{"compound": "SrPt6Ga4", "space_group": "P-6m2", "system": "neutral Ga vacancy defect (9-fold site), 33-atom supercell", "method": "r²SCAN", "near-Fermi-level density of states (DOS, window half-width ≈ 0.4 eV) [states/eV per atom]": 0.281}
{"compound": "Ti3Zn2O", "space_group": "P4132", "method": "HSE", "calculated band gap [eV]": 0.00}
{"compound": "FeNi7", "space_group": "I4/mmm", "system": "neutral H at an interstitial site, 32-atom supercell", "method": "r²SCAN", "near-Fermi-level density of states (DOS, window half-width ≈ 0.4 eV) [states/eV per atom]": 0.846, "total magnetization of the cell [Bohr magnetons]": 30.61, "maximum atom-resolved spin moment [Bohr magnetons]": 3.081}
{"compound": "Mg6Pd2Zn(11-20)", "space_group": "P-3m1", "system": "9.2 Å thick film", "method": "rev-vdW-DF2", "calculated band gap [eV]": 0.00}
{"compound": "Na5HCl4(11-20)", "space_group": "R-3m", "system": "7.8 Å thick film", "method": "HSEsol", "calculated smallest valence-to-conduction band gap at the same k-point [eV]": 4.133}
{"compound": "Au5Cu", "space_group": "P4/mmm", "method": "AM05", "near-Fermi-level density of states (DOS, window half-width ≈ 0.2 eV) [states/eV per atom]": 0.264}
{"compound": "La2Pd4AgGa3", "space_group": "P-4m2", "method": "HSE", "remark": "doubtful: the k-mesh, or the interpolation on it, may be too coarse", "near-Fermi-level density of states (DOS, window half-width ≈ 0.4 eV) [states/eV per atom]": 0.449}
{"compound": "In2Al2P3As", "space_group": "P3m1", "system": "neutral Al vacancy defect (next to 1 As and 3 P), 32-atom supercell", "method": "HSE", "remark": "doubtful: the moment doesn't fit the electron count, so bands are partly filled on this k-mesh", "calculated largest energy gap near the Fermi level [eV]": 0.709, "calculated E_gap (HOMO-LUMO) [eV]": 0.000, "total magnetization of the cell [Bohr magnetons]": 2, "maximum atom-resolved spin moment [Bohr magnetons]": 0.268}
{"compound": "Sc3Ru2Au", "space_group": "P4/mmm", "method": "optB88-vdW", "near-Fermi-level density of states (DOS, window half-width ≈ 0.2 eV) [states/eV per atom]": 0.415}
{"compound": "Na2LiCoH6", "system": "(110) film, about 7 Å thick", "method": "HSE", "ionization potential [eV]": 6.14}
{"compound": "Zr2MoRh", "space_group": "P4/mmm", "system": "neutral Rh vacancy, 32-atom cell", "method": "HSE", "near-Fermi-level density of states (DOS, window half-width ≈ 0.4 eV) [states/eV per atom]": 0.664}
{"compound": "Mg2NH", "space_group": "Fd-3m", "method": "GGA-PBEsol", "E_onset (α = 10 μm⁻¹) [eV]": 2.645, "optical reflectivity at a wavelength of 589 nm [%]": 21.96, "refractive index n (λ = 589 nm)": 2.761, "extinction coefficient k at 589 nm": 0.088, "refractive index n (λ = 193 nm)": 1.936, "extinction coefficient k at 193 nm": 1.722}
{"compound": "IrNiCuAg4", "space_group": "Cm", "method": "MACE-MPA-0 (machine-learned potential)", "ΔE_f [eV per atom]": 0.28}
{"compound": "Ba3LaAu4", "space_group": "P4/mmm", "method": "r²SCAN", "a-axis lattice constant [Å]": 3.927, "unit-cell parameter c [Å]": 15.79}
{"compound": "LiH3SO", "space_group": "C2/m", "method": "HSEsol", "calculated band gap [eV]": 5.46}
{"compound": "Sc2HfZr4Ti", "space_group": "P4/mmm", "system": "neutral Zr vacancy defect, 32-atom supercell", "method": "r2SCAN+D3(BJ)", "near-Fermi-level density of states (DOS, window half-width ≈ 0.4 eV) [states/eV per atom]": 1.380}
{"compound": "BaNi4O8", "space_group": "R-3m", "system": "W-for-Ni substitution (site 1 of 2), 25% W substitution", "method": "r2SCAN+rVV10", "total magnetization of the cell [Bohr magnetons]": 4, "maximum atom-resolved spin moment [Bohr magnetons]": 1.144}
{"compound": "Sc4RuCu2Zn", "space_group": "R-3m", "method": "HISS", "near-Fermi-level density of states (DOS, window half-width ≈ 0.4 eV) [states/eV per atom]": 0.466}
{"compound": "Fe3CoSi4", "space_group": "R3", "system": "neutral Si antisite on the Co site, 32-atom supercell", "method": "r²SCAN", "near-Fermi-level density of states (DOS, window half-width ≈ 0.4 eV) [states/eV per atom]": 0.380, "near-E_F spin polarization [%]": -18.50, "total magnetization of the cell [Bohr magnetons]": 7.316, "maximum atom-resolved spin moment [Bohr magnetons]": 1.046}
{"compound": "As9Se2S4", "space_group": "P-1", "method": "rev-vdW-DF2", "near-Fermi-level density of states (DOS, window half-width ≈ 0.4 eV) [states/eV per atom]": 0.406}
{"compound": "Au3GaSn(010)", "space_group": "P21/m", "system": "8.4 Å thick film", "method": "HSE", "E_vac − E_F [eV]": 4.63}
{"compound": "KInTe2", "space_group": "I4/mcm", "system": "neutral K vacancy defect, 32-site supercell, all Δμ = 0 relative to the elemental phases", "method": "r2SCAN+rVV10", "E_f [eV]": 3.26}
{"compound": "MgScRhPd", "space_group": "F-43m", "method": "BLYP", "near-Fermi-level density of states (DOS, window half-width ≈ 0.2 eV) [states/eV per atom]": 0.495, "average band velocity magnitude at E_F [10⁵ m/s]": 4.293}
{"compound": "Nb3Au2", "space_group": "I4/mmm", "system": "Pt-for-Nb substitution (next to 2 Au and 12 Nb), substitution level 1/15", "method": "HSE", "near-Fermi-level density of states (DOS, window half-width ≈ 0.4 eV) [states/eV per atom]": 0.544}